Computed values

With r²SCAN shifted to the HSE06 gap, we obtain for rhombohedral AuNSr$_{2}$ (R$\bar{3}$m) a refractive index at 589 nm (across c) of 3.50 and a refractive index at 589 nm (along c) of 3.99. Calculations on monoclinic Al$_{3}$Si$_{2}$Tb$_{2}$ (C2/m) with r²SCAN yield an absorption of a small sphere in water (400 to 700 nm) of 11 μm²/μm³ and an absorption of a small sphere in water (700 to 1350 nm) of 4.2 μm²/μm³. With HSE, we obtain for rhombohedral K$_{3}$Na$_{8}$Fe(NO$_{3}$)$_{2}$(SO$_{4}$)$_{6}$·6H$_{2}$O (R$\bar{3}$) a theoretical band gap of 3.77 eV. With r²SCAN, we obtain for Pb2CuPuO8 (C2/m) a hole mass (along b) of 1.6 m_e, a hole mass (at 9° from a) of 2.7 m_e and a hole mass (at 9° from the normal to the ab plane) of 9.4 m_e. With r²SCAN, we obtain for tetragonal AgO$_{2}$Sr (P4/mmm) a field gradient Vzz (Ag) of 11.3 ×10²¹ V/m², a field gradient's asymmetry (Ag) of 0.00, a field gradient Vzz (Sr) of -0.51 ×10²¹ V/m², a field gradient's asymmetry (Sr) of 0.00, a quadrupole coupling size (Sr) of 3.74 MHz and a highest NQR line (Sr) of 0.623 MHz. Calculations on the 119Sn Mössbauer spectrum of tetragonal Pd$_{2}$SnY$_{2}$ (P4/mbm) with r²SCAN yield an isomer shift against CaSnO3 or SnO2 (Sn) of 1.82 mm/s, a quadrupole splitting (Sn) of -0.74 mm/s, a field gradient Vzz (Sn) of 8.90 ×10²¹ V/m² and a field gradient's asymmetry (Sn) of 0.00. With r²SCAN, we obtain for orthorhombic Al$_{5}$Cu$_{5}$La$_{2}$ (Pmmm) an absorption of a small sphere in water (400 to 700 nm) of 14 μm²/μm³ and an absorption of a small sphere in water (700 to 1350 nm) of 5.1 μm²/μm³. With r²SCAN, we obtain for HfTaMnFe (F-43m) a reflectance (450 nm) of 56 %, a reflectance (550 nm) of 55 %, a reflectance (633 nm) of 53 % and a reflectance (650 nm) of 52 %. Calculations on Nb3In (Cmcm) with r²SCAN yield an interband ε2 (3 eV) of 22 and an interband ε2 (5 eV) of 11. Calculations on orthorhombic O$_{3}$ScY (Ibca) with r²SCAN yield a mean Bader charge (Y) of 2.20 e, a mean Bader charge (Sc) of 2.10 e and a mean Bader charge (O) of -1.43 e. With r²SCAN+rVV10, we obtain for rhombohedral BaBr$_{6}$In$_{2}$ (R3) a volume of 31.7 Å³/atom. Calculations on monoclinic AgRbSSe$_{2}$Zr (P2$_{1}$/m) with r²SCAN+rVV10 yield a mean Bader basin volume (Rb) of 27.0 Å³, a mean Bader basin volume (Ag) of 19.4 Å³, a mean Bader basin volume (Zr) of 13.1 Å³, a mean Bader basin volume (Se) of 33.1 Å³ and a mean Bader basin volume (S) of 27.8 Å³. With r²SCAN, we obtain for triclinic Ag$_{4}$Mg$_{5}$Zn$_{2}$ (P$\bar{1}$) a mean Bader basin volume (Mg) of 6.8 Å³, a mean Bader basin volume (Ag) of 29.6 Å³ and a mean Bader basin volume (Zn) of 21.3 Å³. Calculations on orthorhombic Nb$_{2}$Ni$_{2}$Sn (Cmmm) with r²SCAN yield a mean interband ε2 from 800 to 2500 nm of 34. With r²SCAN, we obtain for tetragonal AgLa$_{2}$Ni$_{3}$Sb$_{4}$ (P$\bar{4}$m2) a field gradient Vzz (La) of -1.29 ×10²¹ V/m², a field gradient's asymmetry (La) of 0.89, a quadrupole coupling size (La) of 6.41 MHz, a highest NQR line (La) of 1.26 MHz, a field gradient Vzz (Ag) of -1.08 ×10²¹ V/m² and a field gradient's asymmetry (Ag) of 0.00. With r²SCAN, we obtain for monoclinic Ga$_{2}$La$_{3}$Pt$_{4}$ (C2/m) a plasma frequency of 3.42 eV, a rms Fermi velocity of 3.55 ×10⁵ m/s, a resistivity times mean free path of 16.4 ×10⁻¹⁶ Ω m², a lowest plasma frequency of 2.70 eV, a highest plasma frequency of 4.04 eV and a resistivity times mean free path along best axis of 12.8 ×10⁻¹⁶ Ω m².